First-principles data

In the lab, CdSnAs2 (chalcopyrite, I-42d) shows a band gap of 0.26 eV. We ran HSE06 on CdSnAs₂ (R-3m) and found that its computed band gap is 0.0 eV.

We ran PBE on NaCrO2 (C2/m) (-1.5% uniaxial strain along [001]) and found that its largest spin moment on one atom is 2.990 μB.

When WSeTe (P-6m2) is calculated with rev-vdW-DF2, the volume is 23 Å³ per atom.

We ran SevenNet-l3i5 (machine-learned potential) on W4RuNi (R-3m) (remark: doubtful: it relaxed to a cell whose proportions differ from the given one's by over 8%) and found that its formation energy is 0.7 eV per atom.